{"formula": "HfZrSn", "sg": "P31m", "case": "Nb substituting for Hf (Nb(Hf)), substitution level 1/9", "xc": "r2SCAN+D3(BJ)+SOC", "remark": "doubtful: it includes the strain energy of another functional's geometry", "substitutional energy [eV]": 0.43}
{"formula": "MgInGaO4", "sg": "Imma", "case": "Zn substituting for In (Zn(In)), substitution level 1/4", "xc": "DFT (PBEsol)", "substitutional energy [eV]": 1.89}
{"formula": "LaPt3Sn", "sg": "P2", "case": "Bi substituting for Sn, 1 in 6", "xc": "SCAN+rVV10", "remark": "doubtful: it includes the strain energy of another functional's geometry", "substitutional energy [eV]": 1.05}
{"formula": "rock-salt PbSe", "sg": "Fm-3m", "case": "Hf substituting for Pb (Hf(Pb)), substitution level 1/16", "xc": "r2SCAN+rVV10", "remark": "doubtful", "substitutional energy [eV]": -0.26}
{"formula": "AuInSn", "sg": "P63mc", "case": "Li substituting for Au (Li(Au)), substitution level 1/8", "xc": "PET-MAD-S 1.6 (machine-learned potential)", "substitutional energy [eV]": 0.01}
{"formula": "tolovkite (IrSbS)", "case": "P substituting for S (P(S)), substitution level 1/8", "xc": "DFT (PBEsol)", "substitutional energy [eV]": 0.63}
{"formula": "Ag3Cu", "sg": "P-6m2", "case": "Pt substituting for Cu (Pt(Cu)), substitution level 1/9", "xc": "DFT (PBEsol)", "remark": "doubtful", "substitutional energy [eV]": -0.62}
{"formula": "Ti2AgAl3", "sg": "C2/m", "case": "Cu substituting for Ag (Cu(Ag)), substitution level 1/6", "xc": "hybrid DFT (HSE06)", "substitutional energy [eV]": -0.28}
{"formula": "SnGe7", "sg": "R3", "case": "In substituting for Ge (site 1 of 3), 1 in 28", "xc": "vdW-DF3-opt2", "remark": "doubtful: it includes the strain energy of another functional's geometry", "substitutional energy [eV]": 0.27}
{"formula": "stannite Cu2HgSiTe4", "case": "Pt substituting for Cu (Pt(Cu)), substitution level 1/8", "xc": "DFT (PBEsol)", "substitutional energy [eV]": 0.56}
{"formula": "LaYRuPd", "sg": "F-43m", "case": "Co substituting for Ru (Co(Ru)), substitution level 1/8", "xc": "MS0", "remark": "doubtful: it includes the strain energy of another functional's geometry", "substitutional energy [eV]": 0.42}
{"formula": "Fe3Si", "sg": "Fm-3m", "case": "Co substituting for Si (Co(Si)), substitution level 1/8", "xc": "DFT (r2SCAN)", "substitutional energy [eV]": 0.51}
{"formula": "Cd2HgSe2Te", "sg": "Cm", "case": "Sb substituting for Se (next to 2 Cd and 2 Hg), 1 in 12", "xc": "DFT (r2SCAN)", "substitutional energy [eV]": 1.79}
{"formula": "L12 NbRu3", "sg": "Pm-3m", "case": "Zn substituting for Nb, 1 in 8", "xc": "r2SCAN+SOC", "substitutional energy [eV]": 1.86}
{"formula": "RbNaPb2As2", "sg": "P3m1", "case": "Bi substituting for Pb (site 2 of 2), 1 in 8", "xc": "DFT (PBEsol)", "remark": "doubtful", "substitutional energy [eV]": 0.34}
{"formula": "CaAuAs", "sg": "P31m", "case": "Si substituting for As (next to 3 Au and 6 Ca), 1 in 9", "xc": "PET-MAD-S 1.6 (machine-learned potential)", "substitutional energy [eV]": 1.00}
{"formula": "Mg3IrGa3Ge2", "sg": "P31m", "case": "Al substituting for Ge (Al(Ge)), substitution level 1/6", "xc": "vdW-DF2", "remark": "doubtful: it includes the strain energy of another functional's geometry", "substitutional energy [eV]": -0.07}
{"formula": "Nb4FeP", "sg": "P4/mcc", "case": "Ta substituting for Nb (Ta(Nb)), substitution level 1/16", "xc": "r2SCAN+SOC", "remark": "doubtful: it includes the strain energy of another functional's geometry", "substitutional energy [eV]": -0.03}
{"formula": "Mn5Si3-type Ti5Si3", "case": "Cd substituting for Ti (Cd(Ti)) (15-fold site), substitution level 1/20", "xc": "DFT (PBEsol)", "substitutional energy [eV]": 1.84}
{"formula": "Ni4Al", "sg": "C2/m", "case": "Pb substituting for Al (Pb(Al)), substitution level 1/6", "xc": "r2SCAN+rVV10", "substitutional energy [eV]": 2.56}
{"formula": "MgTiRh4Zn2", "sg": "P4/mmm", "case": "Cd substituting for Zn (Cd(Zn)) (site 1 of 2), substitution level 1/8", "xc": "PET-MAD-S 1.6 (machine-learned potential)", "substitutional energy [eV]": 1.10}
{"formula": "Ca2Al2O5", "sg": "Fmmm", "case": "Zn substituting for Al (Zn(Al)) (4-fold site), substitution level 1/8", "xc": "hybrid DFT (HSE06)", "remark": "doubtful: it includes the strain energy of another functional's geometry", "substitutional energy [eV]": 6.48}
{"formula": "Ca2RuZn3", "sg": "R-3m", "case": "Zr substituting for Ca, 1 in 8", "xc": "PET-OMAD-S (machine-learned potential)", "substitutional energy [eV]": -0.07}
{"formula": "Cd4Zn4S5Te3", "sg": "P3m1", "case": "Cl substituting for S (Cl(S)) (site 5 of 5), substitution level 1/15", "xc": "DFT-LDA", "remark": "doubtful: it includes the strain energy of another functional's geometry", "substitutional energy [eV]": 0.81}
{"formula": "famatinite Cu3SbS4", "sg": "I-42m", "case": "Ga substituting for Sb (Ga(Sb)), substitution level 1/4", "xc": "r2SCAN+D3(BJ)-ATM+SOC", "substitutional energy [eV]": -1.73}
{"formula": "Ca2Nb2O7", "sg": "Fd-3m", "case": "C substituting for O (next to 4 Ca), 1 in 28", "xc": "DFT (r2SCAN)", "substitutional energy [eV]": 9.18}
{"formula": "TaMo3", "sg": "P-1", "case": "Nb substituting for Mo (Nb(Mo)) (site 3 of 4), substitution level 1/24", "xc": "DFT (r2SCAN)", "substitutional energy [eV]": 0.07}
{"formula": "Ga3AlN4", "sg": "Fmm2", "case": "In substituting for Al, 1 in 4", "xc": "BEEF-vdW", "substitutional energy [eV]": 3.49}
{"formula": "In2Ga4As5Sb", "sg": "C2", "case": "Ge substituting for As (Ge(As)) (site 1 of 3), substitution level 1/10", "xc": "hybrid DFT (HSE06)", "remark": "doubtful: it includes the strain energy of another functional's geometry", "substitutional energy [eV]": 1.55}
{"formula": "Ti5W3C4", "sg": "R3m", "case": "vanadium substituting for W (site 3 of 3), substitution level 1/12", "xc": "r2SCAN+D3(BJ)-ATM", "substitutional energy [eV]": -0.52}
{"formula": "In6GaTe4Se3", "sg": "Cm", "case": "Cl substituting for Se (Cl(Se)) (site 3 of 3), substitution level 1/9", "xc": "DFT (PBEsol)", "substitutional energy [eV]": -0.30}
{"formula": "Zr3AlC2 MAX phase", "case": "Pb substituting for Zr (Pb(Zr)) (6-fold site), substitution level 1/18", "xc": "DFT (r2SCAN)", "substitutional energy [eV]": 7.82}